Relaxed structures from a DFT study of Rh(acac)(CO)2 adsorbed on Rh(111) precovered with 3.8 CO per nm²

They can include metastable forms and reference structures, such as a clean host or a free molecule. Learned potentials proposed many of the starting structures, and made any amorphous part.

A slab (C13H7O10Rh101), relaxed in rev-vdW-DF2 with the first 50 atoms held:
131
Lattice="13.4753 0 0 -6.7377 11.67 0 0 0 25" pbc="T T F"
Rh 0 1.556 6
Rh 2.695 1.556 6
Rh 5.39 1.556 6
Rh 8.085 1.556 6
Rh 10.78 1.556 6
Rh -1.347 3.89 6
Rh 1.348 3.89 6
Rh 4.043 3.89 6
Rh 6.738 3.89 6
Rh 9.433 3.89 6
Rh -2.695 6.224 6
Rh 0 6.224 6
Rh 2.695 6.224 6
Rh 5.39 6.224 6
Rh 8.085 6.224 6
Rh -4.043 8.558 6
Rh -1.347 8.558 6
Rh 1.348 8.558 6
Rh 4.043 8.558 6
Rh 6.738 8.558 6
Rh -5.39 10.892 6
Rh -2.695 10.892 6
Rh 0 10.892 6
Rh 2.695 10.892 6
Rh 5.39 10.892 6
Rh 1.348 0.778 8.2
Rh 4.043 0.778 8.2
Rh 6.738 0.778 8.2
Rh 9.433 0.778 8.2
Rh 12.128 0.778 8.2
Rh 0 3.112 8.2
Rh 2.695 3.112 8.2
Rh 5.39 3.112 8.2
Rh 8.085 3.112 8.2
Rh 10.78 3.112 8.2
Rh -1.347 5.446 8.2
Rh 1.348 5.446 8.2
Rh 4.043 5.446 8.2
Rh 6.738 5.446 8.2
Rh 9.433 5.446 8.2
Rh -2.695 7.78 8.2
Rh 0 7.78 8.2
Rh 2.695 7.78 8.2
Rh 5.39 7.78 8.2
Rh 8.085 7.78 8.2
Rh -4.043 10.114 8.2
Rh -1.347 10.114 8.2
Rh 1.348 10.114 8.2
Rh 4.043 10.114 8.2
Rh 6.738 10.114 8.2
Rh 10.791 0.001 10.338
Rh 6.735 2.333 10.341
Rh 10.775 4.669 10.349
Rh -1.352 7.013 10.347
Rh 2.701 9.332 10.343
Rh -1.34 2.334 10.361
Rh 1.344 2.329 10.351
Rh 4.043 2.327 10.366
Rh 9.432 2.335 10.353
Rh 0.008 4.667 10.358
Rh 2.695 4.669 10.363
Rh 5.396 4.667 10.36
Rh 8.088 4.676 10.363
Rh -4.04 7.003 10.365
Rh 1.355 7.022 10.396
Rh 4.049 7.018 10.371
Rh 6.741 7.008 10.365
Rh -2.695 9.333 10.368
Rh 5.393 9.334 10.372
Rh 8.081 9.334 10.362
Rh 0.005 9.352 10.392
Rh -4.043 11.665 10.371
Rh -1.336 11.663 10.375
Rh 1.343 11.668 10.366
Rh 6.703 11.659 10.4
Rh 2.699 10.927 12.424
Rh 8.097 1.566 12.514
Rh 9.44 3.863 12.505
Rh -1.31 8.541 12.511
Rh 6.73 8.571 12.514
Rh 0.034 1.548 12.595
Rh 5.425 1.537 12.572
Rh 2.678 1.561 12.594
Rh 10.774 1.556 12.583
Rh -1.364 3.918 12.589
Rh 1.351 3.892 12.588
Rh 4.058 3.876 12.602
Rh 6.779 3.881 12.583
Rh -2.672 6.21 12.577
Rh -0.013 6.223 12.594
Rh 2.716 6.187 12.584
Rh 5.403 6.186 12.584
Rh 1.364 8.573 12.582
Rh -5.393 10.889 12.613
Rh -2.678 10.859 12.586
Rh 8.09 6.225 12.685
Rh 4.065 8.474 12.661
Rh -4.038 8.557 12.668
Rh 0.025 10.909 12.763
Rh 5.393 10.874 12.766
C 4.075 2.309 13.947
C -1.367 2.377 13.947
C 1.322 5.434 13.988
C 6.788 5.35 14.047
C -4.036 10.188 14.031
C -4.028 7.01 14.052
C 4.16 8.206 14.584
O 1.494 9.197 14.732
Rh 3.465 10.117 14.672
C 5.356 10.827 14.758
H -0.942 8.161 14.874
C 0.373 9.893 14.883
C 0.323 11.333 14.927
O 4.113 2.268 15.137
O -1.367 2.381 15.134
H 6.087 0.066 15.225
O 6.678 5.291 15.223
O 1.331 5.461 15.172
O -3.869 6.941 15.223
O -4.016 10.284 15.213
C 8.161 0.515 15.389
C -0.777 9.099 15.441
O 9.37 0.161 15.509
H 6.885 2.267 15.529
O 4.395 7.511 15.501
H -1.706 9.675 15.5
O 6.068 11.038 15.666
H 8.639 2.556 15.854
C 7.803 1.855 15.967
H -0.49 8.78 16.46
H 7.626 1.718 17.049

A slab (C13H7O10Rh101), relaxed in rev-vdW-DF2 with the first 50 atoms held:
131
Lattice="13.4753 0 0 -6.7377 11.67 0 0 0 25" pbc="T T F"
Rh 0 1.556 6
Rh 2.695 1.556 6
Rh 5.39 1.556 6
Rh 8.085 1.556 6
Rh 10.78 1.556 6
Rh -1.347 3.89 6
Rh 1.348 3.89 6
Rh 4.043 3.89 6
Rh 6.738 3.89 6
Rh 9.433 3.89 6
Rh -2.695 6.224 6
Rh 0 6.224 6
Rh 2.695 6.224 6
Rh 5.39 6.224 6
Rh 8.085 6.224 6
Rh -4.043 8.558 6
Rh -1.347 8.558 6
Rh 1.348 8.558 6
Rh 4.043 8.558 6
Rh 6.738 8.558 6
Rh -5.39 10.892 6
Rh -2.695 10.892 6
Rh 0 10.892 6
Rh 2.695 10.892 6
Rh 5.39 10.892 6
Rh 1.348 0.778 8.2
Rh 4.043 0.778 8.2
Rh 6.738 0.778 8.2
Rh 9.433 0.778 8.2
Rh 12.128 0.778 8.2
Rh 0 3.112 8.2
Rh 2.695 3.112 8.2
Rh 5.39 3.112 8.2
Rh 8.085 3.112 8.2
Rh 10.78 3.112 8.2
Rh -1.347 5.446 8.2
Rh 1.348 5.446 8.2
Rh 4.043 5.446 8.2
Rh 6.738 5.446 8.2
Rh 9.433 5.446 8.2
Rh -2.695 7.78 8.2
Rh 0 7.78 8.2
Rh 2.695 7.78 8.2
Rh 5.39 7.78 8.2
Rh 8.085 7.78 8.2
Rh -4.043 10.114 8.2
Rh -1.347 10.114 8.2
Rh 1.348 10.114 8.2
Rh 4.043 10.114 8.2
Rh 6.738 10.114 8.2
Rh 10.789 0.002 10.35
Rh 6.738 2.329 10.334
Rh 2.702 9.331 10.34
Rh -1.337 2.332 10.366
Rh 1.342 2.325 10.369
Rh 4.043 2.324 10.364
Rh 9.439 2.34 10.35
Rh -2.696 4.67 10.364
Rh -0.003 4.667 10.357
Rh 2.697 4.662 10.364
Rh 5.396 4.674 10.357
Rh 8.091 4.675 10.361
Rh -4.039 7.008 10.363
Rh -1.348 7.002 10.372
Rh 1.352 7.006 10.351
Rh 4.043 7.018 10.381
Rh 6.74 7.008 10.373
Rh -2.698 9.334 10.354
Rh 0.004 9.348 10.388
Rh 5.391 9.335 10.374
Rh 8.081 9.336 10.36
Rh -4.05 11.664 10.369
Rh -1.336 11.666 10.377
Rh 1.35 11.665 10.365
Rh 6.707 11.66 10.411
Rh 2.68 10.905 12.442
Rh 5.441 1.568 12.505
Rh 8.101 1.566 12.503
Rh 9.407 3.855 12.505
Rh 2.686 6.215 12.516
Rh 1.336 8.528 12.521
Rh -1.331 8.605 12.52
Rh 6.747 8.591 12.522
Rh -0.024 1.554 12.6
Rh 10.758 1.571 12.586
Rh 1.382 3.892 12.594
Rh 4.051 3.866 12.601
Rh 6.74 3.87 12.586
Rh 0.016 6.221 12.594
Rh 5.396 6.19 12.594
Rh -4.04 8.548 12.58
Rh -5.394 10.881 12.611
Rh -2.661 10.877 12.59
Rh 2.704 1.557 12.664
Rh -1.348 3.913 12.652
Rh -2.685 6.224 12.671
Rh 8.083 6.218 12.675
Rh 4.049 8.478 12.681
Rh 0.041 10.917 12.723
Rh 5.375 10.873 12.792
C -1.363 2.365 14.003
C 2.72 3.133 14.043
C 6.738 5.374 14.036
C -4.009 11.646 13.999
C -1.283 5.467 14.065
C -4.036 7.032 14.051
C 4.149 8.214 14.607
Rh 3.455 10.121 14.711
C 5.384 10.822 14.752
C 0.311 11.221 14.932
O 12.083 2.272 15.184
O 2.714 3.233 15.222
O 6.663 5.298 15.215
O -1.187 5.527 15.243
O -4.029 7.166 15.228
O 1.612 9.218 15.248
O -3.959 11.525 15.179
H -0.69 11.597 15.176
C 8.101 0.49 15.35
C 0.486 9.815 15.252
H 6.762 2.196 15.375
H -1.643 9.42 15.388
O 9.329 0.208 15.468
O 4.383 7.492 15.504
H -0.577 7.966 15.57
O 6.062 10.988 15.694
H 8.483 2.565 15.779
C -0.687 9.038 15.775
C 7.672 1.832 15.872
H 7.441 1.715 16.947
H -0.702 9.164 16.873

A slab (C13H7O10Rh101), relaxed in rev-vdW-DF2 with the first 50 atoms held:
131
Lattice="13.4753 0 0 -6.7377 11.67 0 0 0 25" pbc="T T F"
Rh 0 1.556 6
Rh 2.695 1.556 6
Rh 5.39 1.556 6
Rh 8.085 1.556 6
Rh 10.78 1.556 6
Rh -1.347 3.89 6
Rh 1.348 3.89 6
Rh 4.043 3.89 6
Rh 6.738 3.89 6
Rh 9.433 3.89 6
Rh -2.695 6.224 6
Rh 0 6.224 6
Rh 2.695 6.224 6
Rh 5.39 6.224 6
Rh 8.085 6.224 6
Rh -4.043 8.558 6
Rh -1.347 8.558 6
Rh 1.348 8.558 6
Rh 4.043 8.558 6
Rh 6.738 8.558 6
Rh -5.39 10.892 6
Rh -2.695 10.892 6
Rh 0 10.892 6
Rh 2.695 10.892 6
Rh 5.39 10.892 6
Rh 1.348 0.778 8.2
Rh 4.043 0.778 8.2
Rh 6.738 0.778 8.2
Rh 9.433 0.778 8.2
Rh 12.128 0.778 8.2
Rh 0 3.112 8.2
Rh 2.695 3.112 8.2
Rh 5.39 3.112 8.2
Rh 8.085 3.112 8.2
Rh 10.78 3.112 8.2
Rh -1.347 5.446 8.2
Rh 1.348 5.446 8.2
Rh 4.043 5.446 8.2
Rh 6.738 5.446 8.2
Rh 9.433 5.446 8.2
Rh -2.695 7.78 8.2
Rh 0 7.78 8.2
Rh 2.695 7.78 8.2
Rh 5.39 7.78 8.2
Rh 8.085 7.78 8.2
Rh -4.043 10.114 8.2
Rh -1.347 10.114 8.2
Rh 1.348 10.114 8.2
Rh 4.043 10.114 8.2
Rh 6.738 10.114 8.2
Rh 6.734 2.331 10.344
Rh 8.088 4.68 10.346
Rh -1.348 7.009 10.345
Rh 2.703 9.334 10.342
Rh 4.045 11.666 10.344
Rh -1.339 2.33 10.362
Rh 1.33 2.317 10.356
Rh 4.045 2.325 10.355
Rh 9.441 2.335 10.364
Rh -2.69 4.671 10.361
Rh 0.003 4.667 10.358
Rh 2.696 4.677 10.355
Rh 5.394 4.674 10.365
Rh 1.352 7.002 10.36
Rh 4.047 7.021 10.389
Rh 6.746 7.007 10.356
Rh 9.431 7.002 10.37
Rh -2.711 9.332 10.363
Rh 0.002 9.345 10.384
Rh 5.393 9.342 10.373
Rh 8.083 9.335 10.372
Rh 6.716 11.647 10.414
Rh -4.042 11.663 10.368
Rh -1.339 11.664 10.372
Rh 1.345 11.663 10.366
Rh 2.668 10.915 12.438
Rh 0.01 1.539 12.524
Rh 5.415 1.549 12.499
Rh 8.068 1.548 12.511
Rh 2.689 6.225 12.511
Rh 1.346 8.53 12.533
Rh -1.337 8.568 12.514
Rh 2.703 1.59 12.595
Rh 10.786 1.569 12.595
Rh 1.371 3.877 12.593
Rh 4.026 3.868 12.595
Rh 6.777 3.857 12.582
Rh 9.421 3.869 12.585
Rh -2.669 6.243 12.575
Rh -0.001 6.238 12.584
Rh 5.412 6.212 12.593
Rh 8.091 6.188 12.581
Rh 6.72 8.552 12.576
Rh -2.641 10.88 12.587
Rh -1.346 3.883 12.663
Rh -4.036 8.542 12.7
Rh 4.056 8.499 12.694
Rh -5.377 10.906 12.696
Rh 0.033 10.901 12.714
Rh 5.353 10.934 12.761
C 2.853 0.109 13.99
C 10.757 3.102 14.03
C 5.417 4.628 13.95
C 0.009 4.702 13.998
C 9.496 6.851 13.998
C 7.951 9.346 14.036
C 4.325 8.344 14.618
Rh 3.426 10.167 14.713
C 5.161 11.239 14.705
C 0.198 11.006 14.939
O 5.428 4.59 15.138
O 2.973 0.117 15.173
O 10.649 3.075 15.209
O 0.109 4.772 15.178
O 9.5 6.757 15.18
O 1.645 9.094 15.185
O 7.858 9.287 15.215
C 0.478 9.607 15.213
H -0.831 11.293 15.188
H -1.611 9.021 15.293
C 7.906 0.342 15.391
H 6.417 1.916 15.447
O 9.151 0.153 15.511
H -0.423 7.67 15.509
O 4.696 7.697 15.525
O 12.441 0.109 15.594
C -0.634 8.728 15.71
H 8.11 2.442 15.808
C 7.37 1.64 15.919
H -0.696 8.858 16.806
H 7.18 1.507 17

A slab (C13H7O10Rh101), relaxed in rev-vdW-DF2 with the first 50 atoms held:
131
Lattice="13.4753 0 0 -6.7377 11.67 0 0 0 25" pbc="T T F"
Rh 0 1.556 6
Rh 2.695 1.556 6
Rh 5.39 1.556 6
Rh 8.085 1.556 6
Rh 10.78 1.556 6
Rh -1.347 3.89 6
Rh 1.348 3.89 6
Rh 4.043 3.89 6
Rh 6.738 3.89 6
Rh 9.433 3.89 6
Rh -2.695 6.224 6
Rh 0 6.224 6
Rh 2.695 6.224 6
Rh 5.39 6.224 6
Rh 8.085 6.224 6
Rh -4.043 8.558 6
Rh -1.347 8.558 6
Rh 1.348 8.558 6
Rh 4.043 8.558 6
Rh 6.738 8.558 6
Rh -5.39 10.892 6
Rh -2.695 10.892 6
Rh 0 10.892 6
Rh 2.695 10.892 6
Rh 5.39 10.892 6
Rh 1.348 0.778 8.2
Rh 4.043 0.778 8.2
Rh 6.738 0.778 8.2
Rh 9.433 0.778 8.2
Rh 12.128 0.778 8.2
Rh 0 3.112 8.2
Rh 2.695 3.112 8.2
Rh 5.39 3.112 8.2
Rh 8.085 3.112 8.2
Rh 10.78 3.112 8.2
Rh -1.347 5.446 8.2
Rh 1.348 5.446 8.2
Rh 4.043 5.446 8.2
Rh 6.738 5.446 8.2
Rh 9.433 5.446 8.2
Rh -2.695 7.78 8.2
Rh 0 7.78 8.2
Rh 2.695 7.78 8.2
Rh 5.39 7.78 8.2
Rh 8.085 7.78 8.2
Rh -4.043 10.114 8.2
Rh -1.347 10.114 8.2
Rh 1.348 10.114 8.2
Rh 4.043 10.114 8.2
Rh 6.738 10.114 8.2
Rh 10.787 0.004 10.348
Rh 1.336 2.317 10.349
Rh 9.431 2.33 10.344
Rh -1.35 7.004 10.344
Rh 2.702 9.331 10.339
Rh 5.403 0 10.373
Rh -1.339 2.337 10.365
Rh 4.047 2.322 10.35
Rh 6.737 2.342 10.355
Rh -2.686 4.67 10.364
Rh -0.005 4.66 10.383
Rh 2.695 4.671 10.364
Rh 5.393 4.675 10.367
Rh 8.088 4.674 10.365
Rh 1.35 7.001 10.37
Rh 4.053 7.022 10.379
Rh 6.738 7 10.356
Rh 9.432 6.997 10.354
Rh -2.701 9.341 10.352
Rh 0.008 9.348 10.387
Rh 5.391 9.342 10.373
Rh 8.081 9.338 10.368
Rh 6.716 11.65 10.422
Rh -4.044 11.665 10.373
Rh 1.346 11.666 10.363
Rh 2.676 10.913 12.437
Rh 8.091 1.542 12.501
Rh 0.001 1.572 12.529
Rh 5.423 1.554 12.504
Rh 10.769 1.571 12.509
Rh -2.656 6.254 12.509
Rh -1.349 8.559 12.516
Rh 1.348 8.567 12.531
Rh 2.701 1.589 12.591
Rh 1.364 3.875 12.596
Rh 4.044 3.851 12.586
Rh 9.445 3.868 12.582
Rh -0.011 6.232 12.6
Rh 2.682 6.226 12.594
Rh 5.385 6.221 12.583
Rh 8.113 6.235 12.582
Rh -4.006 8.523 12.593
Rh 6.744 8.542 12.584
Rh -2.637 10.888 12.583
Rh -1.364 3.877 12.707
Rh 6.754 3.874 12.686
Rh 4.061 8.511 12.686
Rh -5.375 10.898 12.705
Rh 0.032 10.902 12.715
Rh 5.364 10.941 12.772
C 2.824 0.092 13.983
C 5.285 4.629 13.999
C 8.246 4.723 13.988
C 1.372 5.498 13.988
C 8.077 9.21 13.995
C -1.543 3.797 14.538
C 4.337 8.358 14.613
Rh 3.436 10.176 14.714
C 5.187 11.227 14.71
C 0.205 11.019 14.94
O 2.955 0.114 15.165
O 5.223 4.662 15.182
O 8.318 4.776 15.173
O 1.341 5.475 15.175
O 1.65 9.106 15.186
O 8.078 9.117 15.177
C 0.485 9.62 15.214
H -0.825 11.304 15.189
H -1.599 9.021 15.276
C 7.911 0.352 15.402
H 6.447 1.946 15.447
O 9.159 0.175 15.502
H -0.403 7.685 15.541
O 4.723 7.716 15.517
O 12.465 0.087 15.61
O -1.653 3.757 15.685
C -0.628 8.744 15.715
C 7.359 1.626 15.97
H 8.11 2.424 15.959
H -0.706 8.902 16.806
H 7.082 1.431 17.022

A slab (C13H7O10Rh101), relaxed in rev-vdW-DF2 with the first 50 atoms held:
131
Lattice="13.4753 0 0 -6.7377 11.67 0 0 0 25" pbc="T T F"
Rh 0 1.556 6
Rh 2.695 1.556 6
Rh 5.39 1.556 6
Rh 8.085 1.556 6
Rh 10.78 1.556 6
Rh -1.347 3.89 6
Rh 1.348 3.89 6
Rh 4.043 3.89 6
Rh 6.738 3.89 6
Rh 9.433 3.89 6
Rh -2.695 6.224 6
Rh 0 6.224 6
Rh 2.695 6.224 6
Rh 5.39 6.224 6
Rh 8.085 6.224 6
Rh -4.043 8.558 6
Rh -1.347 8.558 6
Rh 1.348 8.558 6
Rh 4.043 8.558 6
Rh 6.738 8.558 6
Rh -5.39 10.892 6
Rh -2.695 10.892 6
Rh 0 10.892 6
Rh 2.695 10.892 6
Rh 5.39 10.892 6
Rh 1.348 0.778 8.2
Rh 4.043 0.778 8.2
Rh 6.738 0.778 8.2
Rh 9.433 0.778 8.2
Rh 12.128 0.778 8.2
Rh 0 3.112 8.2
Rh 2.695 3.112 8.2
Rh 5.39 3.112 8.2
Rh 8.085 3.112 8.2
Rh 10.78 3.112 8.2
Rh -1.347 5.446 8.2
Rh 1.348 5.446 8.2
Rh 4.043 5.446 8.2
Rh 6.738 5.446 8.2
Rh 9.433 5.446 8.2
Rh -2.695 7.78 8.2
Rh 0 7.78 8.2
Rh 2.695 7.78 8.2
Rh 5.39 7.78 8.2
Rh 8.085 7.78 8.2
Rh -4.043 10.114 8.2
Rh -1.347 10.114 8.2
Rh 1.348 10.114 8.2
Rh 4.043 10.114 8.2
Rh 6.738 10.114 8.2
Rh 13.465 0.001 10.337
Rh 12.127 2.329 10.348
Rh -1.349 6.995 10.344
Rh 4.05 7 10.347
Rh -5.387 9.336 10.34
Rh 1.35 11.667 10.346
Rh 2.696 0.007 10.371
Rh 1.356 2.325 10.357
Rh 4.031 2.325 10.383
Rh 6.73 2.334 10.364
Rh 9.428 2.337 10.364
Rh -2.696 4.668 10.366
Rh -0.001 4.668 10.368
Rh 2.7 4.669 10.365
Rh 5.39 4.67 10.369
Rh 8.084 4.681 10.366
Rh -4.045 7.006 10.376
Rh 1.345 6.997 10.369
Rh 6.744 7.015 10.383
Rh -2.696 9.336 10.387
Rh 0 9.33 10.363
Rh 2.702 9.337 10.358
Rh 5.396 9.322 10.373
Rh -1.367 11.655 10.371
Rh 4.04 11.668 10.361
Rh -5.43 10.923 12.42
Rh 5.376 1.521 12.509
Rh 0.005 1.58 12.504
Rh 8.076 6.247 12.511
Rh 4.027 8.52 12.521
Rh 10.796 1.547 12.58
Rh 8.058 1.557 12.586
Rh -1.355 3.846 12.588
Rh 1.351 3.879 12.581
Rh 4.038 3.871 12.593
Rh -2.675 6.207 12.584
Rh 0.003 6.21 12.59
Rh 2.688 6.245 12.603
Rh 5.381 6.25 12.596
Rh -1.34 8.53 12.578
Rh 1.375 8.577 12.604
Rh -2.727 10.899 12.582
Rh 0.004 10.919 12.581
Rh 2.681 10.892 12.582
Rh 5.395 10.888 12.588
Rh 6.742 3.89 12.665
Rh 9.415 3.882 12.679
Rh -4.014 8.503 12.678
Rh 2.676 1.557 12.758
Rh 6.731 8.575 12.767
C -2.657 4.625 14.012
C 5.365 4.698 13.988
C 1.356 5.441 13.979
C 0.007 9.355 13.954
C 4.03 11.66 13.952
C 8.082 3.079 14.079
C -3.872 8.271 14.599
C 6.652 8.781 14.739
Rh -5.117 9.893 14.674
O -3.298 11.072 14.753
C 3.434 0.718 14.901
H 5.598 0.916 14.891
C 2.235 1.52 14.934
O -0.032 9.368 15.141
O 4.023 11.668 15.141
H 2.406 2.563 15.223
O -2.542 4.672 15.19
O 5.246 4.738 15.171
O 1.351 5.396 15.167
O 8.063 2.942 15.253
C 0.945 1.03 15.423
C 4.715 1.289 15.444
H 4.717 2.384 15.477
H 0.093 3.019 15.539
O -3.432 7.71 15.531
O -6.115 11.482 15.549
O 5.974 8.462 15.642
H 12.445 1.667 15.973
C 0.002 2.035 16.016
H 4.829 0.906 16.476
H 0.271 2.158 17.081
